Simulation summary

[In(C2H4NO2)3] dissolved in water, distorted octahedral, singlet, ligand bound by 3 amine N and 3 carboxyl O; ligand, in any protonation state: glycinate by ωB97M-V/SMD//B3LYP-D4 with no outer waters → q_IAO(In) 1.51 e, mean intrinsic atomic orbital charge per glycinate ligand -0.50 e, intrinsic atomic orbital (IAO) charge of the most positive hydrogen 0.348 e